Relaxed structures from a DFT study of Mn on Ga's site next to P on N's site in GaN (P63mc)

They can include metastable forms, forms that only their symmetry keeps from distorting, and reference structures, such as a clean host or a free molecule. Many lattices were held, and may come from another functional. Learned potentials proposed many of the starting structures, and made any amorphous part.

A supercell with the defect (77 Ga, 1 Mn, 77 N and 1 P atoms, charge +1, net moment 3 μB), relaxed in HSE06:
156
Lattice="11.1438 -2.7574 5.1846 -1.592 -8.2721 10.3692 6.3679 -5.5148 -10.3692" pbc="T T T"
N 8.007 -6.511 -8.414
Ga 6.366 -7.354 -7.774
N 9.564 -7.361 -5.821
N 12.757 -7.351 -5.827
N 6.368 -7.345 -5.825
N 4.754 -4.607 -5.813
Ga 6.375 -9.184 -5.199
Ga 7.967 -6.45 -5.173
Ga 4.77 -6.449 -5.175
Ga 11.151 -6.436 -5.185
N 6.366 -3.678 -3.26
N 15.879 -9.253 -3.235
N 6.38 -9.177 -3.244
N 9.543 -9.196 -3.226
N 12.721 -9.197 -3.23
N 4.772 -6.437 -3.23
N 7.953 -6.434 -3.229
N 11.112 -6.434 -3.235
N 3.183 -3.683 -3.23
Ga 4.772 -10.047 -2.661
Ga 14.29 -10.152 -2.593
Ga 7.955 -10.112 -2.593
Ga 11.131 -10.117 -2.591
Ga 9.535 -7.358 -2.59
Ga 12.677 -7.36 -2.59
Ga 6.366 -7.343 -2.593
Ga 4.78 -4.596 -2.604
Ga 7.956 -4.592 -2.605
Ga 15.724 -7.463 -2.549
N 6.385 -12.947 -0.685
N 4.728 -10.037 -0.687
N 4.787 -4.597 -0.65
N 7.96 -4.594 -0.651
N 7.937 -10.124 -0.633
N 11.132 -10.114 -0.638
N 14.317 -10.11 -0.643
N 9.543 -7.36 -0.638
N 12.724 -7.355 -0.639
N 3.171 -7.322 -0.643
N 6.365 -7.349 -0.642
N 11.142 -4.603 -0.645
N 3.202 -1.859 -0.643
Mn 4.829 -11.907 -0.464
Ga 7.971 -11.957 0.01
Ga 11.143 -11.949 -0.002
Ga 14.315 -11.945 -0.016
Ga 6.372 -9.17 0.012
Ga 9.543 -9.196 0.003
Ga 12.724 -9.192 0
Ga 4.775 -6.426 -0.004
Ga 7.961 -6.427 -0.005
Ga 11.134 -6.439 0.001
Ga 14.31 -6.432 0.01
Ga 3.195 -3.693 -0.007
Ga 6.372 -3.677 -0.007
Ga 9.553 -3.684 -0.018
Ga 1.611 -0.975 0.008
P 4.785 -11.939 1.748
N 14.317 -11.929 1.934
N 7.98 -6.408 1.948
N 3.199 -3.704 1.947
N 6.379 -3.674 1.949
N 9.564 -3.678 1.94
N 9.569 -14.714 1.954
N 8.04 -11.956 1.954
N 11.173 -11.944 1.951
N 9.55 -9.192 1.954
N 12.728 -9.184 1.951
N 3.141 -9.11 1.955
N 6.406 -9.119 1.955
N 1.568 -6.408 1.952
N 4.781 -6.425 1.952
N 11.142 -6.435 1.953
Ga 6.567 -12.99 2.637
Ga 9.613 -12.877 2.597
Ga 12.75 -12.861 2.591
Ga 7.963 -10.11 2.598
Ga 11.143 -10.107 2.592
Ga 14.317 -10.093 2.59
Ga 4.77 -9.873 2.638
Ga 9.554 -7.353 2.591
Ga 12.732 -7.351 2.592
Ga 3.16 -7.289 2.596
Ga 6.394 -7.297 2.596
Ga 1.586 -4.58 2.588
Ga 4.791 -4.596 2.592
Ga 7.97 -4.584 2.588
Ga 11.148 -4.604 2.587
Ga 3.226 -1.889 2.597
Ga 6.38 -1.843 2.588
N 14.355 -15.618 4.508
N 9.563 -12.871 4.549
N 12.741 -12.859 4.548
N 1.597 -10.114 4.543
N 7.958 -10.112 4.548
N 11.14 -10.108 4.546
N 9.55 -7.353 4.545
N 3.185 -7.34 4.547
N 6.373 -7.341 4.548
N 12.733 -7.344 4.544
N 1.596 -4.588 4.542
N 4.785 -4.592 4.546
N 7.971 -4.582 4.543
N 11.149 -4.6 4.545
N 6.393 -12.882 4.56
N 4.776 -10.08 4.561
Ga 4.777 -11.947 5.149
Ga 12.737 -14.685 5.19
Ga 7.977 -11.943 5.198
Ga 11.143 -11.941 5.191
Ga 14.296 -11.898 5.194
Ga 3.171 -9.177 5.195
Ga 6.382 -9.178 5.197
Ga 9.55 -9.189 5.185
Ga 12.722 -9.174 5.184
Ga 1.597 -6.423 5.175
Ga 4.78 -6.428 5.187
Ga 7.966 -6.429 5.185
Ga 11.14 -6.44 5.186
Ga 3.191 -3.681 5.189
Ga 6.374 -3.674 5.186
Ga 9.569 -3.69 5.189
N 12.658 -14.705 7.135
N 7.96 -11.944 7.144
N 11.139 -11.945 7.143
N 3.18 -9.192 7.141
N 6.367 -9.198 7.143
N 9.548 -9.191 7.141
N 7.948 -6.458 7.137
N 1.603 -6.432 7.13
N 4.773 -6.438 7.139
N 11.136 -6.43 7.14
Ga 0.043 -7.393 7.707
Ga 9.547 -12.871 7.773
Ga 12.731 -12.861 7.78
Ga 1.6 -10.124 7.776
Ga 4.774 -10.119 7.765
Ga 7.961 -10.109 7.781
Ga 11.138 -10.106 7.777
Ga 3.19 -7.357 7.776
Ga 6.357 -7.365 7.773
Ga 9.549 -7.356 7.776
N 4.78 -10.114 9.721
N 7.965 -10.107 9.741
N 11.145 -10.11 9.739
N 3.18 -7.36 9.729
N 6.361 -7.355 9.724
N 9.551 -7.349 9.737
Ga 11.142 -11.961 10.35
Ga 3.191 -9.201 10.366
Ga 6.363 -9.189 10.354
Ga 9.557 -9.186 10.361
N 11.149 -11.975 12.302
N 6.371 -9.183 12.314
N 9.568 -9.179 12.357
Ga 7.945 -10.121 12.89
